DFT results

At the vdW-DF3-opt1 level, SrCaSnO4 (space group Pmc2_1, #26) shows an alloy formation enthalpy from the Pbam parent compounds Ca2SnO4 and Sr2SnO4 of 8.770 meV atom⁻¹.